Simulation summary

Within r2SCAN+rVV10 with HSE06 band edges, Ba2ZrS4(001) (I4/mmm) with a SrCaSn(100) (Pnma) overlayer is found to have a hole barrier from the film into the substrate of 2.11 eV and an electron barrier from the substrate into the film of 1.37 eV. magnesium metavanadate (001) (C2/m) with an aluminum arsenide (110) (F-43m) overlayer was studied in r2SCAN+rVV10 with HSE06 band edges, where its hole barrier from the film into the substrate equals 2.92 eV and its electron barrier from the substrate into the film equals 0.916 eV. R3m GeTe(11-20) on R-3m CdCl2(0001) was studied in r2SCAN+rVV10 with HSE06 band edges, where its hole barrier from the film into the substrate equals 4.12 eV and its electron barrier from the substrate into the film equals -0.0341 eV. yttrium iodide (0001) (R-3) with a silver zinc tin sulfide (001) (I-42m) overlayer was studied in r2SCAN+rVV10 with HSE06 band edges, where its hole barrier from the film into the substrate equals 1.75 eV and its electron barrier from the substrate into the film equals -0.307 eV. Within r2SCAN+rVV10 with HSE06 band edges, magnesium ditelluride (100) (Pa-3) with a zirconium germanate (001) (I41/a) overlayer is found to have a hole barrier from the film into the substrate of -3.88 eV and an electron barrier from the substrate into the film of 0.195 eV. Within r2SCAN+rVV10 with HSE06 band edges, P42/m PdS(101) on I41/amd HfSiO4(101), fit 2 is found to have a hole barrier from the film into the substrate of 1.06 eV and an electron barrier from the substrate into the film of -5.35 eV. titanium dioxide (100) (P42/mnm) with a KErTe2(10-14) (R-3m) overlayer was studied in r2SCAN+rVV10 with HSE06 band edges (remark: 4f levels left out), where its hole barrier from the film into the substrate equals 3.25 eV and its electron barrier from the substrate into the film equals 1.52 eV. potassium hexachloroplatinate (111) (Fm-3m) with a potassium arsenide (10-10) (P63/mmc) overlayer was studied in r2SCAN+rVV10 with HSE06 band edges, where its hole barrier from the film into the substrate equals 2.15 eV and its electron barrier from the substrate into the film equals -0.0465 eV. gallium arsenide (100) (F-43m) with a SrTiN2(001) (P4/nmm) overlayer, lattice match 2 was studied in r2SCAN+rVV10 with HSE06 band edges, where its hole barrier from the film into the substrate equals -1.20 eV and its electron barrier from the substrate into the film equals -0.585 eV. Within r2SCAN+rVV10 with HSE06 band edges, zirconium triselenide (001) (P21/m) with a cobalt triantimonide (110) (Im-3) overlayer is found to have a hole barrier from the film into the substrate of 0.340 eV and an electron barrier from the substrate into the film of 0.187 eV. Within r2SCAN+rVV10 with HSE06 band edges, R-3m Ba3As2O8(01-12) on Cmcm AgCuS(110), fit 2 is found to have a hole barrier from the film into the substrate of -3.20 eV and an electron barrier from the substrate into the film of 1.95 eV. hafnium oxide (100) (P42/nmc) with a CuBSe2(101) (I-42d) overlayer was studied in r2SCAN+rVV10 with HSE06 band edges, where its hole barrier from the film into the substrate equals 3.01 eV and its electron barrier from the substrate into the film equals -0.951 eV. GST(0001) (P-3m1) with a hafnium trisulfide (001) (P21/m) overlayer was studied in r2SCAN+rVV10 with HSE06 band edges, where its hole barrier from the film into the substrate equals -1.95 eV and its electron barrier from the substrate into the film equals -0.349 eV. P21/c LaTaO4(001) on Ibam SiS2(010) was studied in r2SCAN+rVV10 with HSE06 band edges, where its hole barrier from the film into the substrate equals 0.0196 eV and its electron barrier from the substrate into the film equals 1.14 eV. Within r2SCAN+rVV10 with HSE06 band edges, P4/nmm WO3(001) on Fd-3m Y2Ti2O7(100) is found to have a hole barrier from the film into the substrate of -1.19 eV and an electron barrier from the substrate into the film of -4.02 eV. Within r2SCAN+rVV10 with HSE06 band edges, Pm-3m SrTiO3(110) on F-43m CdTe(110) is found to have a hole barrier from the film into the substrate of -2.30 eV and an electron barrier from the substrate into the film of -0.259 eV.